Relaxed structures from a DFT study of these cases:
- an O vacancy with added NH near the interface of amorphous HfO2 on amorphous InGa3Zn2O8
- an O vacancy near the interface of amorphous HfO2 on amorphous InGa3Zn2O8

They can include metastable forms and reference structures, such as a clean host or a free molecule. Learned potentials proposed many of the starting structures, and made any amorphous part.

A periodic cell (Ga30HHf40In10NO159Zn20, charge +6), relaxed in HSE06:
261
Lattice="11 0 0 0 11 0 0 0 25.96" pbc="T T T"
Ga 0.919 4.928 0.188
O 0.62 1.416 0.524
Ga 1.883 9.374 0.599
O 4.526 10.929 0.65
O 4.606 5.745 0.727
O 0.676 8.007 0.787
O 3.525 8.461 0.922
Zn 4.894 1.857 0.957
In 9.721 2.394 1.05
O 10.327 5.869 0.953
O 7.763 9.941 1.358
O 1.911 5.587 1.653
O 7.318 5.849 1.7
Zn 7.332 0.811 1.804
Zn 7.205 7.942 1.798
In 9.818 9.845 1.947
Zn 5.819 4.57 2.025
O 1.013 10.347 1.954
O 3.25 1.933 2.081
O 6.307 2.607 2.132
Ga 4.637 9.752 2.11
Ga 1.456 1.313 2.223
Zn 2.755 3.827 2.315
Ga 0.57 6.811 2.302
In 3.539 6.789 2.432
O 9.195 7.807 2.361
O 9.021 3.681 2.502
Ga 9.042 5.541 2.531
O 9.365 0.88 2.552
O 0.919 3.128 2.626
O 5.368 8.064 2.804
O 5.872 0.027 3.082
O 1.766 7.856 3.24
O 4.241 4.73 3.266
O 3.393 10.155 3.401
Zn 4.125 0.991 3.633
Zn 7.646 2.927 3.558
O 10.725 5.755 3.577
Ga 1.559 9.69 3.707
O 1.218 0.716 4.084
Ga 0.437 4.127 4.102
O 10.354 9.627 4.121
O 8.307 5.989 4.274
In 9.144 7.886 4.52
In 10.137 0.821 4.57
Ga 6.818 10.57 4.564
O 3.756 6.853 4.66
Ga 5.601 7.774 4.652
O 7.2 8.804 4.716
O 8.123 0.793 5.124
O 10.418 2.949 5.124
O 6.844 3.482 5.141
Ga 3.783 4.976 5.064
O 1.954 4.612 5.153
O 3.781 1.845 5.258
Ga 7.42 5.133 5.595
O 1.769 9.394 5.575
O 6.047 6.334 5.687
Ga 2.859 7.979 5.803
In 2.024 1.082 6.012
Zn 5.292 2.668 6.044
O 5.939 0.089 6.116
O 4.637 8.59 6.287
O 9.863 7.768 6.492
Zn 0.048 9.291 6.489
O 10.844 0.276 6.608
O 4.427 4.345 6.702
Ga 7.523 0.906 6.89
Ga 10.614 3.169 6.935
Zn 1.707 5.113 7.028
Ga 4.711 10.227 7.125
O 2.141 7.113 7.244
O 1.305 2.524 7.318
O 8.177 5.17 7.32
Zn 5.831 7.186 7.348
O 10.826 4.936 7.397
O 3.052 10.928 7.503
O 6.426 2.197 7.621
Ga 9.646 6.33 7.582
O 9.269 2.183 7.773
O 8.302 10.634 8.03
Ga 9.994 0.436 8.312
In 7.792 3.505 8.607
Ga 4.485 4.381 8.588
O 7.249 7.607 8.551
O 0.246 9.768 8.656
O 2.674 4.902 8.78
O 4.682 6.501 8.765
O 5.611 10.193 8.757
Ga 2.946 7.067 8.877
Ga 2.073 10.294 8.934
Zn 2.026 2.423 9.066
Ga 7.324 9.34 9.077
Zn 5.541 1.286 9.241
O 4.025 2.652 9.373
O 10.044 6.935 9.419
O 6.15 4.484 9.6
O 3.164 8.925 9.577
Ga 10.429 8.71 9.975
O 2.01 0.702 10.099
O 7.3 1.746 10.051
O 0.675 3.524 10.13
In 6.218 6.592 10.229
O 9.993 0.823 10.269
Ga 1.858 4.861 10.45
O 1.913 6.728 10.394
O 8.733 9.384 10.432
O 8.792 4.13 10.461
Ga 4.656 9.736 10.579
Ga 9.239 5.878 10.702
O 6.223 8.752 10.87
O 4.996 0.465 11.002
Ga 8.284 0.615 11.107
In 10.224 2.688 11.336
Zn 6.88 3.23 11.328
O 0.653 9.143 11.328
Zn 0.739 0.131 11.434
In 3.776 2.052 11.489
O 7.91 6.765 11.526
Ga 2.167 8.083 11.647
O 2.8 4.017 11.793
O 4.86 6.349 11.834
Ga 7.849 8.676 12.102
O 10.553 5.71 12.18
O 3.678 9.062 12.176
O 8.239 2.116 12.47
O 5.323 3.356 12.468
N 10.757 4.481 12.607
Ga 4.215 4.851 12.578
O 7.963 10.605 12.619
O 0.34 1.491 12.739
O 3.061 0.886 13.03
O 1.88 6.851 13.036
Zn 5.141 7.849 12.97
O 9.575 8.354 13.258
H 6.856 4.823 13.414
O 0.422 4.385 13.57
O 6.835 8.33 13.666
Zn 3.847 10.226 13.817
Zn 9.65 10.11 13.936
Hf 10.976 7.075 13.987
Hf 7.337 1.154 14.121
Hf 1.649 1.337 14.356
O 6.837 4.966 14.364
O 3.952 5.29 14.422
Zn 7.818 7.002 14.507
O 9.379 5.903 14.632
O 1.244 8.539 14.631
O 4.371 8.269 14.821
Hf 2.791 7.019 14.876
O 5.638 10.701 14.899
O 0.127 10.963 14.985
O 5.874 2.188 15.105
O 8.684 2.562 15.122
O 8.483 0.033 15.248
O 3.229 2.474 15.415
O 1.068 5.975 15.415
Hf 5.144 3.978 15.452
O 2.651 10.855 15.467
Hf 8.622 4.442 15.739
O 0.635 2.363 15.878
Hf 9.891 1.257 16.184
Hf 5.924 8.989 16.174
Hf 4.519 0.848 16.29
O 7.535 7.647 16.387
Hf 1.06 9.637 16.372
O 10.494 8.031 16.644
O 6.858 4.678 16.733
O 2.305 7.728 16.771
O 10.059 4.659 17.045
Hf 2.139 3.014 17.181
O 4.34 3.909 17.244
Hf 0.598 6.422 17.314
O 4.578 9.974 17.293
O 10.248 10.541 17.443
O 5.112 7.473 17.459
O 5.902 1.335 17.684
Hf 8.864 8.624 17.839
O 7.218 9.815 17.826
O 9.398 2.029 17.948
O 3.374 1.625 17.954
O 1.769 4.807 18.022
Hf 6.501 6.158 18.036
O 2.038 10.036 18.058
Hf 3.423 8.307 18.444
O 0.911 2.062 18.571
O 8.117 6.958 18.817
Hf 5.205 2.933 18.925
Hf 10.387 3.707 18.953
O 10.765 5.823 19.088
O 1.498 7.608 19.089
Hf 10.134 0.578 19.268
Hf 6.53 0.201 19.359
O 5.871 4.913 19.389
Hf 2.713 0.458 19.508
O 10.004 8.525 19.511
O 3.698 6.556 19.654
O 6.956 2.25 19.839
O 8.775 4.481 19.877
O 3.551 9.599 20.038
O 4.701 1.073 20.054
Hf 1.744 5.748 20.08
O 8.45 10.868 20.085
O 0.762 10.864 20.237
O 9.931 2.172 20.532
O 4.085 3.514 20.478
O 0.766 3.987 20.496
Hf 9.394 6.404 20.495
Hf 0.703 8.825 20.662
O 6.231 9.871 20.953
O 2.392 1.628 21.197
Hf 4.686 5.396 21.221
Hf 7.763 3.379 21.36
O 0.332 6.846 21.391
O 8.149 7.694 21.413
Hf 0.597 2.311 21.68
O 2.658 5.692 21.841
O 6.609 4.965 21.888
Hf 4.429 9.118 21.901
Hf 8.111 9.655 21.878
O 5.326 7.242 21.991
O 2.31 8.523 22.024
O 10.265 9.509 21.994
Hf 4.259 2.095 22.099
O 9.041 5.391 22.275
O 4.271 0.024 22.546
O 6.293 2.252 22.491
O 4.273 4.057 22.923
O 8.775 2.802 23.014
Hf 7.23 6.669 22.952
Hf 1.716 6.894 23.175
O 0.467 0.963 23.337
O 0.565 3.487 23.251
O 7.239 8.716 23.508
O 8.697 10.786 23.523
Hf 10.666 10.208 23.837
Hf 9.698 4.41 23.961
O 0.411 8.304 24.021
O 4.29 8.95 24.026
O 3.236 1.776 24.065
Hf 7.169 2.19 24.411
O 0.373 5.851 24.503
O 5.872 5.983 24.466
O 3.173 6.401 24.455
O 6.136 0.335 24.621
O 8.654 6.441 24.57
Hf 3.995 10.9 24.593
Hf 1.339 2.201 24.786
Hf 4.203 4.507 24.837
O 8.113 3.887 25.144
O 2.003 10.421 25.069
Hf 7.535 9.991 25.206
O 5.489 3.025 25.393
Hf 10.252 7.401 25.436
Hf 4.714 7.497 25.387
O 9.632 9.41 25.532
O 10.746 3.537 25.59
O 2.406 3.844 25.59
Zn 7.311 5.505 25.795
O 8.236 1.221 25.908
O 6.408 8.359 25.955

A periodic cell (Ga30HHf40In10NO159Zn20, charge +6), relaxed in HSE06:
261
Lattice="11 0 0 0 11 0 0 0 25.96" pbc="T T T"
O 6.414 8.354 -0.002
Ga 0.92 4.928 0.189
O 0.625 1.412 0.513
Ga 1.885 9.371 0.595
O 4.607 5.745 0.728
O 4.516 10.926 0.652
O 0.679 8.002 0.791
O 3.525 8.459 0.923
Zn 4.896 1.853 0.962
In 9.727 2.393 1.05
O 10.327 5.866 0.952
O 7.759 9.941 1.363
O 1.91 5.583 1.657
O 7.316 5.845 1.703
Zn 7.335 0.811 1.808
Zn 7.205 7.94 1.803
In 9.818 9.838 1.94
Zn 5.822 4.562 2.03
O 1.019 10.345 1.951
O 3.25 1.926 2.087
O 6.309 2.6 2.137
Ga 4.633 9.75 2.114
Ga 1.456 1.304 2.217
Zn 2.755 3.82 2.31
Ga 0.568 6.806 2.304
In 3.539 6.785 2.429
O 9.193 7.799 2.361
O 9.373 0.875 2.546
O 9.021 3.676 2.502
Ga 9.039 5.538 2.533
O 0.916 3.119 2.614
O 5.367 8.06 2.805
O 5.866 0.022 3.083
O 1.764 7.85 3.244
O 4.24 4.722 3.265
O 3.389 10.143 3.409
Zn 4.117 0.982 3.642
Zn 7.655 2.914 3.566
O 10.724 5.748 3.576
Ga 1.551 9.683 3.708
O 1.215 0.708 4.086
Ga 0.434 4.117 4.09
O 10.355 9.619 4.109
O 8.306 5.984 4.277
In 9.148 7.879 4.523
In 10.135 0.804 4.566
Ga 6.817 10.564 4.562
O 3.754 6.847 4.656
Ga 5.605 7.767 4.65
O 7.203 8.798 4.715
O 8.117 0.799 5.104
O 10.413 2.94 5.108
O 6.837 3.48 5.138
O 1.949 4.601 5.146
Ga 3.779 4.974 5.062
O 3.771 1.826 5.272
Ga 7.42 5.127 5.597
O 1.76 9.385 5.579
O 6.04 6.322 5.683
Ga 2.858 7.974 5.796
In 2.013 1.059 6.019
Zn 5.28 2.669 6.037
O 5.944 0.087 6.113
O 4.638 8.58 6.287
O 9.865 7.747 6.496
Zn 0.053 9.264 6.522
O 10.835 0.253 6.616
O 4.415 4.345 6.703
Ga 7.531 0.936 6.878
Ga 10.588 3.16 6.918
Zn 1.692 5.093 7.019
Ga 4.719 10.222 7.116
O 2.145 7.096 7.235
O 1.275 2.504 7.318
O 8.171 5.162 7.324
Zn 5.82 7.167 7.347
O 10.816 4.914 7.419
O 3.05 10.896 7.502
O 6.403 2.203 7.611
Ga 9.64 6.321 7.603
O 9.216 2.169 7.708
O 8.281 10.63 8.016
Ga 9.975 0.434 8.304
O 7.256 7.59 8.53
In 7.783 3.499 8.615
Ga 4.48 4.37 8.59
O 0.266 9.719 8.653
O 2.655 4.871 8.776
O 4.685 6.48 8.777
O 5.6 10.188 8.76
Ga 2.943 7.024 8.865
Ga 2.071 10.255 8.926
Zn 2.011 2.398 9.057
Ga 7.335 9.323 9.057
Zn 5.514 1.282 9.224
O 4.011 2.642 9.368
O 10.072 6.919 9.435
O 6.144 4.479 9.617
O 3.155 8.891 9.629
O 7.245 1.783 10.036
Ga 10.469 8.702 10.001
O 2.007 0.676 10.064
O 9.927 0.844 10.187
O 0.698 3.444 10.214
In 6.259 6.58 10.226
O 1.925 6.689 10.388
O 8.763 9.361 10.415
O 8.812 4.114 10.455
Ga 1.851 4.827 10.455
Ga 4.689 9.732 10.581
Ga 9.283 5.848 10.724
O 6.26 8.748 10.825
O 4.991 0.463 11.024
Ga 8.247 0.629 11.03
Zn 6.873 3.257 11.345
In 10.204 2.592 11.364
O 0.708 9.09 11.373
In 3.778 2.054 11.483
O 7.963 6.774 11.528
Zn 1.089 0.071 11.616
Ga 2.27 8.064 11.592
O 2.815 4.014 11.797
O 4.93 6.32 11.858
Ga 7.848 8.72 12.063
O 10.659 5.639 12.162
O 3.756 9.051 12.193
O 8.239 2.146 12.44
O 5.295 3.301 12.475
O 7.926 10.649 12.543
N 10.806 4.397 12.621
Ga 4.235 4.833 12.586
O 2.788 0.797 12.85
O 0.038 1.139 12.855
O 1.998 6.866 13.018
Zn 5.201 7.794 13.025
O 9.64 8.511 13.348
H 6.967 5.156 13.383
O 0.561 4.261 13.508
O 6.883 8.361 13.631
Zn 9.861 10.44 13.631
Zn 3.846 10.185 13.831
Hf 0.075 7.14 13.872
Hf 7.356 1.183 14.08
O 6.918 4.923 14.312
Hf 1.651 1.258 14.445
O 3.997 5.27 14.433
O 9.461 6.007 14.554
Zn 8.216 7.47 14.583
O 1.311 8.55 14.634
O 4.423 8.235 14.847
Hf 2.838 6.999 14.892
O 5.633 10.702 14.901
O 8.559 0.082 15.132
O 5.871 2.186 15.097
O 8.695 2.618 15.116
O 0.182 10.954 15.15
O 1.053 6.001 15.336
O 3.179 2.377 15.399
Hf 5.277 4.023 15.43
O 2.718 10.81 15.431
Hf 8.653 4.536 15.624
O 0.606 2.397 15.857
Hf 9.871 1.28 16.192
Hf 5.936 9.015 16.207
Hf 4.537 0.867 16.297
O 7.613 7.748 16.411
Hf 1.038 9.575 16.417
O 6.917 4.722 16.694
O 10.527 8.056 16.718
O 2.326 7.678 16.782
O 10.065 4.718 17.003
Hf 2.133 3.004 17.165
O 4.391 3.865 17.186
Hf 0.577 6.374 17.263
O 4.58 9.981 17.31
O 5.159 7.48 17.481
O 10.177 10.54 17.498
O 5.915 1.338 17.695
Hf 8.888 8.695 17.893
O 7.212 9.854 17.856
O 3.374 1.632 17.962
O 9.384 2.053 17.957
O 1.79 4.813 17.982
Hf 6.548 6.163 18.043
O 2.046 10.045 18.053
O 0.893 2.078 18.542
Hf 3.435 8.296 18.451
O 8.127 6.994 18.84
Hf 5.214 2.939 18.917
Hf 10.371 3.731 18.934
O 10.776 5.835 19.074
O 1.512 7.633 19.108
Hf 10.139 0.614 19.284
Hf 6.543 0.217 19.383
O 5.873 4.92 19.364
Hf 2.732 0.454 19.515
O 3.706 6.552 19.643
O 10.011 8.517 19.568
O 6.964 2.267 19.845
O 8.767 4.506 19.856
O 3.557 9.597 20.044
O 4.709 1.077 20.061
Hf 1.75 5.766 20.065
O 8.468 10.876 20.105
O 0.772 10.879 20.232
O 9.926 2.211 20.542
O 4.099 3.519 20.474
O 0.774 3.997 20.465
Hf 9.411 6.425 20.495
Hf 0.723 8.839 20.677
O 6.247 9.88 20.973
O 2.399 1.643 21.189
Hf 4.687 5.398 21.218
Hf 7.783 3.393 21.363
O 0.344 6.848 21.395
O 8.168 7.699 21.436
Hf 0.608 2.338 21.676
O 2.662 5.698 21.829
O 6.611 4.971 21.878
Hf 4.443 9.123 21.91
Hf 8.131 9.661 21.896
O 5.332 7.245 21.989
O 2.323 8.527 22.041
O 10.286 9.527 22.016
Hf 4.269 2.102 22.098
O 9.045 5.374 22.262
O 4.272 0.031 22.547
O 6.302 2.262 22.492
O 4.275 4.062 22.922
O 8.78 2.803 23.025
Hf 7.231 6.67 22.951
O 0.577 3.507 23.245
Hf 1.719 6.892 23.175
O 0.474 0.979 23.329
O 7.244 8.72 23.517
O 8.71 10.789 23.542
Hf 10.689 10.218 23.855
Hf 9.697 4.417 23.964
O 0.415 8.303 24.028
O 4.301 8.956 24.03
O 3.24 1.782 24.067
Hf 7.173 2.193 24.415
O 0.376 5.853 24.506
O 5.875 5.983 24.466
O 3.179 6.402 24.451
O 6.136 0.337 24.626
O 8.661 6.436 24.563
Hf 3.995 10.905 24.594
Hf 1.342 2.209 24.781
Hf 4.207 4.508 24.838
O 8.114 3.89 25.149
O 1.995 10.413 25.058
Hf 7.538 9.994 25.212
O 5.49 3.026 25.397
Hf 10.254 7.401 25.438
Hf 4.718 7.498 25.39
O 9.64 9.412 25.547
O 10.749 3.536 25.586
O 2.409 3.848 25.593
Zn 7.311 5.508 25.796
O 8.237 1.222 25.912

A periodic cell (Ga30HHf40In10NO159Zn20, charge +5, net moment 1 μB), relaxed in HSE06:
261
Lattice="11 0 0 0 11 0 0 0 25.96" pbc="T T T"
O 6.411 8.341 0.003
Ga 0.918 4.93 0.184
O 0.632 1.428 0.52
Ga 1.882 9.378 0.603
O 4.599 5.746 0.73
O 4.505 10.937 0.656
O 0.667 8.016 0.783
O 10.322 5.875 0.946
O 3.524 8.466 0.922
Zn 4.889 1.865 0.963
In 9.726 2.41 1.059
O 7.753 9.949 1.361
O 1.905 5.595 1.651
O 7.312 5.857 1.701
Zn 7.334 0.825 1.804
Zn 7.2 7.95 1.813
In 9.815 9.848 1.942
Zn 5.806 4.582 2.034
O 1.022 10.361 1.958
O 3.251 1.947 2.099
O 6.298 2.622 2.136
Ga 4.631 9.769 2.123
Ga 1.459 1.323 2.228
Zn 2.751 3.84 2.328
Ga 0.559 6.82 2.295
In 3.532 6.802 2.438
O 9.188 7.811 2.374
O 9.373 0.887 2.544
O 9.002 3.69 2.511
Ga 9.029 5.554 2.545
O 0.909 3.139 2.624
O 5.364 8.081 2.813
O 5.867 0.048 3.088
O 1.756 7.872 3.225
O 4.225 4.754 3.283
O 3.391 10.166 3.42
Zn 7.629 2.935 3.58
O 10.716 5.765 3.571
Zn 4.117 1.006 3.666
Ga 1.55 9.703 3.72
O 1.224 0.736 4.099
Ga 0.432 4.143 4.104
O 10.351 9.649 4.103
O 8.297 6.009 4.289
In 9.146 7.907 4.533
In 10.139 0.829 4.567
Ga 6.821 10.601 4.573
O 3.746 6.882 4.661
Ga 5.599 7.8 4.665
O 7.199 8.831 4.718
O 8.119 0.845 5.108
O 10.403 2.964 5.111
O 6.796 3.523 5.14
Ga 3.755 5.011 5.086
O 1.93 4.628 5.168
O 3.765 1.889 5.277
Ga 7.406 5.157 5.613
O 1.747 9.391 5.581
O 6.024 6.351 5.697
Ga 2.859 8 5.817
In 2.004 1.145 6.046
O 5.947 0.132 6.117
Zn 5.252 2.735 6.098
O 4.638 8.617 6.294
O 9.855 7.798 6.498
O 10.851 0.306 6.614
Zn 0.06 9.306 6.551
O 4.341 4.399 6.757
Ga 7.537 0.982 6.892
Ga 10.56 3.214 6.919
Zn 1.696 5.081 7.083
Ga 4.727 10.262 7.124
O 2.16 7.101 7.237
O 1.254 2.582 7.347
O 8.154 5.189 7.335
O 10.79 4.969 7.391
Zn 5.787 7.187 7.37
O 3.058 10.947 7.486
O 6.414 2.247 7.628
Ga 9.611 6.372 7.617
O 9.216 2.214 7.738
O 8.308 10.677 8.016
Ga 10 0.485 8.315
O 7.252 7.626 8.511
In 7.782 3.551 8.667
Ga 4.4 4.435 8.671
O 0.29 9.802 8.664
O 5.63 10.234 8.75
O 4.675 6.503 8.817
O 2.552 4.917 8.912
Ga 2.922 7.013 8.879
Ga 2.109 10.36 8.949
Zn 1.951 2.625 9.123
Ga 7.353 9.354 9.057
Zn 5.526 1.343 9.243
O 3.995 2.683 9.353
O 10.036 6.979 9.393
O 6.124 4.499 9.639
O 3.18 8.992 9.645
Ga 10.483 8.714 9.973
O 1.988 0.802 10.067
O 7.287 1.799 10.052
O 9.995 0.906 10.232
In 6.322 6.588 10.233
O 0.603 3.518 10.305
O 1.888 6.865 10.36
O 8.786 9.448 10.399
O 8.772 4.202 10.529
Ga 4.731 9.779 10.568
Ga 1.549 5.055 10.707
Ga 9.426 5.908 10.837
O 6.295 8.784 10.812
O 4.973 0.519 11.005
Ga 8.288 0.61 11.017
Zn 0.782 0.182 11.402
In 3.697 2.101 11.442
In 10.107 2.733 11.443
Zn 6.83 3.255 11.384
O 0.679 9.167 11.36
O 8.016 6.842 11.511
Ga 2.292 8.207 11.569
O 2.763 4.118 11.761
O 10.935 5.815 11.903
O 5.059 6.305 11.903
Ga 7.866 8.724 12.074
O 3.829 9.095 12.196
O 8.24 2.16 12.456
O 5.221 3.299 12.454
O 7.916 10.655 12.536
Ga 4.204 4.866 12.554
O 2.847 0.876 12.879
O 0.005 1.051 12.921
O 2.143 6.913 12.939
Zn 5.215 7.805 13.048
O 9.647 8.486 13.297
N 10.979 3.859 13.39
H 6.86 5.223 13.354
Hf 0.07 6.994 13.607
Zn 9.929 10.385 13.632
O 1.042 3.611 13.702
O 6.904 8.374 13.671
Zn 3.919 10.324 13.713
Hf 7.374 1.124 14.077
O 6.877 4.814 14.223
Hf 1.671 1.148 14.447
O 3.958 5.22 14.421
O 9.441 5.982 14.468
Zn 8.314 7.542 14.597
O 1.244 8.435 14.602
Hf 2.81 6.98 14.851
O 4.46 8.115 14.884
O 5.643 10.658 14.86
O 8.563 0.01 15.135
O 5.886 2.131 15.084
O 8.721 2.55 15.105
O 1.022 5.87 15.143
O 0.188 10.861 15.194
O 3.2 2.304 15.419
Hf 5.219 3.954 15.39
O 2.757 10.711 15.378
Hf 8.592 4.493 15.492
O 0.629 2.286 15.899
Hf 5.938 8.935 16.149
Hf 9.875 1.197 16.201
Hf 4.554 0.794 16.288
O 7.631 7.705 16.41
Hf 1.026 9.439 16.398
O 6.895 4.678 16.624
O 2.262 7.558 16.78
O 10.511 7.977 16.767
O 9.995 4.655 16.923
Hf 0.451 6.186 17.05
Hf 2.156 2.921 17.168
O 4.376 3.817 17.179
O 4.596 9.921 17.264
O 5.177 7.441 17.484
O 10.154 10.482 17.53
O 5.933 1.289 17.689
O 1.71 4.745 17.906
Hf 8.884 8.657 17.923
O 7.216 9.81 17.885
O 3.405 1.564 17.963
O 9.424 2.012 17.962
Hf 6.559 6.112 17.998
O 2.076 10.004 17.999
Hf 3.429 8.27 18.414
O 0.93 2.016 18.584
O 8.113 6.951 18.846
Hf 5.231 2.895 18.898
Hf 10.392 3.7 18.914
O 10.78 5.844 18.994
O 1.573 7.705 19.224
Hf 10.161 0.58 19.294
O 5.895 4.873 19.331
Hf 6.561 0.179 19.384
Hf 2.741 0.404 19.504
O 3.704 6.462 19.564
O 9.992 8.48 19.61
O 6.981 2.243 19.837
O 8.798 4.475 19.835
Hf 1.745 5.788 19.992
O 3.614 9.564 20.018
O 4.725 1.048 20.063
O 8.48 10.865 20.126
O 0.797 10.824 20.22
O 0.775 4.004 20.439
O 9.951 2.193 20.542
O 4.115 3.484 20.455
Hf 9.422 6.409 20.465
Hf 0.717 8.814 20.711
O 6.26 9.862 20.988
O 2.408 1.614 21.18
Hf 4.673 5.372 21.172
Hf 7.789 3.383 21.35
O 0.328 6.815 21.395
O 8.18 7.676 21.442
Hf 0.633 2.354 21.659
O 2.656 5.701 21.774
O 6.597 4.952 21.855
Hf 4.453 9.108 21.902
Hf 8.137 9.643 21.906
O 5.324 7.223 21.96
O 10.271 9.538 22.039
Hf 4.278 2.08 22.08
O 2.333 8.522 22.058
O 9.028 5.341 22.24
O 4.273 0.017 22.547
O 6.305 2.25 22.489
O 4.257 4.05 22.901
Hf 7.222 6.646 22.927
O 8.778 2.792 23.021
O 0.582 3.512 23.237
Hf 1.72 6.869 23.15
O 0.468 0.985 23.325
O 7.238 8.699 23.519
O 8.695 10.788 23.557
Hf 10.685 10.224 23.863
Hf 9.692 4.413 23.95
O 0.417 8.299 24.013
O 4.311 8.949 24.034
O 3.237 1.773 24.064
Hf 7.177 2.185 24.409
O 3.184 6.392 24.43
O 0.378 5.849 24.499
O 5.871 5.974 24.462
O 8.664 6.426 24.542
O 6.132 0.33 24.634
Hf 3.993 10.898 24.592
Hf 1.341 2.209 24.776
Hf 4.207 4.5 24.815
O 8.105 3.894 25.134
O 1.988 10.414 25.06
Hf 7.529 9.98 25.209
O 5.488 3.021 25.385
Hf 10.256 7.399 25.42
Hf 4.714 7.489 25.391
O 9.634 9.406 25.547
O 10.743 3.54 25.581
O 2.407 3.852 25.581
Zn 7.316 5.514 25.794
O 8.237 1.236 25.921
